* trigonal ordered W₀.₇₅Mo₀.₂₅S₀.₅SeTe₀.₅ [P3m1, #156], Br substituting for Se (site 3 of 4), 1-in-12 replacement: rev-vdW-DF2 substitution energy 1.2 eV
* rhombohedral Ga₄Al₂PAs₅ [R3, #146], Te substituting for As (site 2 of 3), 1-in-20 replacement: r2SCAN substitution energy 1.3 eV
* rhombohedral Mg₂BeCdS₄ [R3m, #160], Ag substituting for Cd (site 1 of 2), 1-in-6 replacement: SevenNet-0+D3(BJ) (machine-learned potential) substitution energy 1.4 eV
* triclinic ordered In₀.₆₂₅Ga₀.₃₇₅Sb [P1, #1], Si substituting for Ga (site 3 of 3), 1-in-6 replacement: PET-MAD-S 1.6 (machine-learned potential) substitution energy 1.1 eV
* NiCu2Al2 [R-3m], Li substituting for Ni, 1 in 7: PBEsol substitution energy -0.3 eV
* wurtzite BeO [P63mc], Si substituting for Be, 1 in 24: mBEEF substitution energy 7.7 eV
* inverse Heusler Mn₂CoGe [F4̄3m, #216], Zn substituting for Mn (next to 4 Ge and 4 Mn), 1-in-16 replacement: r2SCAN (remark: doubtful: the run may have ended in a false, metastable or unconverged electronic or spin state) substitution energy -0.1 eV
* rhombohedral Ge₄Sb₂Te₇ (GST-427) [R3̄m, #166], Bi substituting for Te (site 4 of 4), 1-in-28 replacement: r2SCAN+rVV10 substitution energy 0.9 eV
* VCoPt2 [P4/mmm], Fe substituting for Co, 1 in 8: LDA (remark: doubtful) substitution energy -0.1 eV
* triclinic Cd₃In₂GeO₈ [P1, #1], Sb substituting for Cd (site 1 of 3), 1-in-6 replacement: BLYP (remark: doubtful: it includes the strain energy of another functional's geometry) substitution energy 0.3 eV
* tetragonal SrRuRhP₂ [I4̄m2, #119], Zr substituting for Sr, 1-in-5 replacement: LDA (remark: doubtful: it includes the strain energy of another functional's geometry) substitution energy 2.1 eV
* beta-diniobium carbide, Ag substituting for Nb, 1-in-18 replacement: PBEsol substitution energy 3.3 eV
* tetragonal Cu₂ZnGeTe₄ [I4̄, #82], Ca substituting for Zn, 1-in-4 replacement: PBEsol substitution energy -1.1 eV
* monoclinic ordered In₀.₂Ga₀.₈P₀.₄Sb₀.₆ [Cm, #8], S substituting for Sb (next to 2 Ga and 2 In), 1-in-9 replacement: PBEsol substitution energy -0.5 eV
* cubic Rb₂NaTlF₆ [Fm3̄m, #225], In substituting for Tl, 1-in-4 replacement: HSE06 substitution energy -3.3 eV
* NbMoS2Se2 [P3m1], I substituting for Se (next to 3 Nb), 1 in 8: LDA (remark: doubtful: it includes the strain energy of another functional's geometry) substitution energy -0.2 eV
* rutile vanadium dioxide, Pb substituting for vanadium, 1-in-8 replacement: vdW-DF-cx (remark: doubtful: it includes the strain energy of another functional's geometry) substitution energy 6.1 eV
* monoclinic Ga₆NP₂As₃ [Pm, #6], In substituting for Ga (site 6 of 6), 1-in-12 replacement: HSE06 (remark: doubtful: it includes the strain energy of another functional's geometry) substitution energy 0.8 eV
* rhombohedral AgAl [R3̄m, #166], Ga substituting for Al (next to 3 Ag and 9 Al), 1-in-16 replacement: r2SCAN substitution energy 0.1 eV
* chalcopyrite zinc tin arsenide [I4̄2d, #122], Re substituting for Sn, 1-in-8 replacement: r2SCAN+D3(BJ) (remark: doubtful: it includes the strain energy of another functional's geometry) substitution energy 2.4 eV
* stannite Cu₂ZnSiTe₄, Se substituting for Zn, 1-in-4 replacement: PBEsol (remark: doubtful) substitution energy 1.8 eV
* triclinic La₃Y₂ScTe₆ [P1̄, #2], S substituting for Te (next to 3 La, 1 Sc and 2 Y), 1-in-18 replacement: MACE-MPA-0 (machine-learned potential) substitution energy -1.2 eV
* hexagonal Ti₆FeIn₂ [P6̄2m, #189], Hf substituting for Ti (13-fold site), 1-in-18 replacement: r2SCAN-L (remark: doubtful: it includes the strain energy of another functional's geometry) substitution energy 0.0 eV
* Ga3AlAs2Sb2 [Pm], In substituting for Ga (site 3 of 3), 1 in 12: PET-OMAD-S (machine-learned potential) substitution energy 0.4 eV
* triclinic Ti₃Se [P1, #1], Te substituting for Se, 1-in-8 replacement: r2SCAN substitution energy 1.3 eV
* Zr2TiS6 [P-3m1], P substituting for S (site 2 of 3), 1 in 24: HSE06+D3(BJ) (remark: doubtful: it includes the strain energy of another functional's geometry) substitution energy 3.2 eV
* TiNiP [Pnma], Al substituting for Ni, 1 in 8: r2SCAN substitution energy 1.5 eV
* chalcopyrite CuBSe₂, Zr substituting for Cu, 1-in-8 replacement: PBEsol substitution energy 2.1 eV
* Y3Zn2Ga4 [C2/m], Cd substituting for Ga (next to 2 Ga and 1 Zn), 1 in 12: SevenNet-0 (machine-learned potential) substitution energy 0.6 eV
* PbSnSe2 [R-3m], Br substituting for Se (next to 6 Pb), 1 in 16: SCAN+rVV10 (remark: doubtful: it includes the strain energy of another functional's geometry) substitution energy 0.0 eV
* hexagonal ZrO [P-62m], Ag substituting for Zr (6-fold site), 1 in 18: r2SCAN substitution energy 4.9 eV
* tetragonal Ni₄AuAl₃ [P4/mmm, #123], Pb substituting for Al (site 1 of 3), 1-in-12 replacement: PET-OMat-S (machine-learned potential) substitution energy 3.2 eV